Simulation summary

r²SCAN run on CsCuSe (Cmcm, no. 63) finished: bulk modulus = 16 GPa
MACE-MPA-0 (machine-learned potential) run on HfZr2CrC4 (C2/m, no. 12) finished: bulk modulus = 218 GPa